1. SeI2 in P4_2/mnm: r²SCAN+D3(BJ) reciprocal of the direction-averaged inverse hole effective mass 1.326 m0, stiffness matrix element C11 10.66 GPa, stiffness matrix element C12 10.75 GPa, stiffness matrix element C13 2.89 GPa, stiffness matrix element C33 52.55 GPa
2. Sb2Ti2O7 in Fd-3m, on the lattice of Sb2Sn2O7: r2SCAN (remark: doubtful) reciprocal of the direction-averaged inverse hole effective mass 1.835 m0
3. PbSnO2 in P4mm, +1% uniaxial strain along [001]: PBE+D3 (remark: doubtful) reciprocal of the direction-averaged inverse hole effective mass 2.178 m0
4. In2ScGaO6 in P-6m2: r2SCAN (remark: doubtful) reciprocal of the direction-averaged inverse hole effective mass 1.769 m0